Simulation summary

With PBEsol, we obtain for MgZnHgO3 in P2/m (+2% uniaxial strain along [001]) (remark: without LO-TO splitting) a highest optical phonon frequency at Γ of 663 cm⁻¹.
Calculations on Sn$_3$S$_5$Se in Cm with HSE06+D3(BJ) (remark: without LO-TO splitting) yield a highest optical phonon frequency at Γ of 347 cm⁻¹.